Computed values

When Te (tellurium) in Cmmm is calculated with DFT-PBEsol (remark: doubtful: it includes the strain energy of another functional's geometry), the total energy with respect to the P3121 structure is 22.81 meV/atom.
We ran PET-OMAD-S (machine-learned potential) on α-cristobalite silicon dioxide in P41212 and found that its total energy with respect to the P3121 structure is 0.02 meV/atom.
We ran DFT-PBE on AlNO4 in I-4 (remark: doubtful: it includes the strain energy of another functional's geometry) and found that its total energy with respect to the P3121 structure is -51.26 meV/atom.
We ran GFN1-xTB (tight binding) on TiO2 (titania) in P6222 and found that its total energy with respect to the P3121 structure is 0.00 meV/atom.
We ran revPBE on BeF2 in Fm-3m (remark: doubtful: it includes the strain energy of another functional's geometry) and found that its total energy with respect to the P3121 structure is 971.6 meV/atom.
We ran r2SCAN+D3(BJ) on Se (elemental selenium) in Pm-3m (remark: doubtful: it includes the strain energy of another functional's geometry) and found that its total energy with respect to the P3121 structure is 188.3 meV/atom.
When BSbO4 in P6422 is calculated with revTPSS, the total energy with respect to the P3121 structure is 137.8 meV/atom.
When HgTe in F-43m is calculated with DFT (LDA) (remark: doubtful: it includes the strain energy of another functional's geometry), the total energy with respect to the P3121 structure is -38.29 meV/atom.
We ran PW91 on AlPO4 (aluminum orthophosphate) in I-4 (remark: doubtful: it includes the strain energy of another functional's geometry) and found that its total energy with respect to the P3121 structure is 4.09 meV/atom.